Calculated properties

With optB88-vdW//rev-vdW-DF2, we obtain for F* on Si-terminated IrSi(011) (b < a < c) pre-covered with 15.3 Si nm⁻² (periodic surface cell of 1.57 square nanometres) (remark: the same calculation in rev-vdW-DF2 missed its lab check on clean surfaces; the surface itself rearranges; the layer is metastable) an adsorption energy E_ads (negative = bound) of -5.83 eV and a weakening of adsorption relative to the clean surface (positive if weaker) of -0.35 eV.

Calculations on niobium substituting for zinc in MgZn7Se8 (space group F-43m, no. 216) (ordered alloy, Wyckoff position 4b, coordinated by 4 Se at an average distance of 2.47 Å) with DFT-HSE06 yield a zero-phonon line for electron capture in charge state +2 of 2.03 eV, a lattice relaxation energy for electron capture by the +2 charge state of 0.30 eV, an average phonon energy for electron capture in charge state +2 of 24 meV, a lower-bound estimate of the Huang–Rhys parameter S for electron trapping in charge state +2 of 12.2, a classical barrier for electron capture by multiphonon emission at a center of charge +2 of 2.55 eV and a PL peak position for radiative electron capture by the +2 charge state of 1.74 eV.

With spin-polarized r²SCAN+rVV10 on geometries relaxed without spin, we obtain for an MFM capacitor at 0 V (ferroelectric: tetragonal P4mm PbTiO3 (001), both electrodes: Cr (001)) (16 cation planes thick, ending in TiO2 below and PbO above, bcc Cr strained to fit the film, abrupt single-domain model) (remark: not checked against measurements; an energy is sensitive to spin) an up-polarity energy with respect to down polarity of -0.29 J/m².

Calculations on Bi on Ga's site in Ga7AlAs8 (space group F-43m) (an ordered alloy, on the 4a site with 4 As neighbours at a mean 2.46 Å) with DD-RSH-CAM (remark: unreliable, as a larger cell changes the relaxation energy greatly) yield a Franck-Condon shift dFC for capture of a hole by a center of charge 0 of 0.18 eV and an average phonon energy for hole capture in charge state 0 of 21 meV.

With HSE06 on r²SCAN geometries, we obtain for an O atom (bonded to 2 In and 1 Ga at 1.84 to 2.24 Å) in a-InGaZnO (In:Ga:Zn = 10:1:1) (quenched sample no. 7, free of defects) (remark: such values missed their lab check; a learned potential made the glass) a ¹⁷O quadrupole coupling constant (C_Q) of 5.25 MHz.

Calculations on a freestanding nanowire (growth direction [0001], diameter 0.59 nm) of Ni2Al3 (space group P-3m1, no. 164) (10 atoms/cell, cell formula Al6Ni4, 300 K, I ∥ wire axis) with PBEsol on rescaled r²SCAN geometries (remark: not checked against measurements; gapped, so only thermal carriers conduct and the value is very unsure) yield a ballistic conductance Gb of 0.517 G₀, a ballistic conductance per unit cross-sectional area of 0.144 ×10¹⁵ S/m², a Sharvin conductance per unit area relative to the bulk value of 0.313 and a σ/σ_bulk (same constant τ) of 0.0981.

With RPBE at r²SCAN's lattice, we obtain for Al on Ge's site next to Si on Ge's site in alpha-quartz GeO2 (space group P3121) (charge -1, C1 symmetry) a ⟨d(Si–O)⟩ over 4 O neighbors of the defect Si of 1.643 angstrom and a ⟨d(Al–O)⟩ over 4 O neighbors of the defect Al of 1.764 angstrom.

Calculations on the reaction Ru(CH2CHCHCH2)(PhEt)* → Ru(cyclo[C(CH2CH2)CHCHCHCHCH])(CH2CHCHCH2)* + H* on Ru(10-15) precovered with 5.9 NH per nm² (1.69 nm² cell, PhEt: ethylbenzene) with harmonic transition-state theory on rev-vdW-DF2 (remark: this method missed its lab check on clean surfaces' barriers; the barrier may be far too high, as the path may not begin at the reactant's lowest pose; the layer rearranges into a higher form than its reference, and a lower one may exist; the search may have missed a lower arrangement of the layer; may be too fast, as any rise to the separated fragments isn't counted) yield a decadic logarithm of the reactive sticking coefficient at 300 °C in the absence of blocking by the layer of 0.0.

Calculations on the fcc Ir Σ9 (221)[1-10] symmetrical tilt grain boundary containing Cu (substitutional solute on the Ir site, 2.25 atoms nm⁻²) with r²SCAN + Landauer transport (remark: this method missed its lab check on pure metals' clean boundaries; may not be converged) yield a solute-induced increase in specific grain boundary resistance of 0.033 fΩ m², an ASR (area-specific resistance) of 0.667 fΩ m², an average reflection probability R of 56.7 % and a Landauer conductance per unit cross-sectional area of 0.8494 ×10¹⁵ S/m².

Calculations on SiH3SiH* decomposition to SiH3* and SiH* over the Si-terminated (210) facet of HfSi (lattice parameters ordered b < c < a) with optB88-vdW//rev-vdW-DF2 (remark: the same calculation in rev-vdW-DF2 missed its lab check; an adsorbate has partly split) yield a forward activation barrier from the adsorbed reactant of 0.72 eV.

With r²SCAN+rVV10, we obtain for the etch step (*O)SiF3 + HF(g) + NH3(g) → *OH + NH3(g) + SiF4(g) (HF breaking the last Si-O back bond, with NH3 as the proton's relay; once the site has reacted with 2 HF) on α-SiO2 (quartz) (10-10) with 7.6 vicinal Si–OH per nm² (lateral cell size: 1.31 nm²) (remark: this method missed its lab check on barriers; a higher saddle may lie on the way) a transition-state energy relative to the separated reactants of -0.42 eV and an energy barrier for the back reaction from the adsorbed product complex of 0.83 eV.

Calculations on P-4m2 Si3Ge doped with 1.5×10²¹ cm⁻³ Tl (4.17% of the Si sites) (ordered (non-random) alloy, ordered array of neutral dopants, site adjacent to 2 Si and 2 Ge atoms, undoped-host r2SCAN cell, site point group C2v, SOC off) with HSE06 on r²SCAN geometries (remark: not checked against measurements; another form is close in energy, and other methods may prefer it) yield an E_VBM − EF of the pure host at equal hole concentration with a homogeneous compensating background charge of 0.434 eV.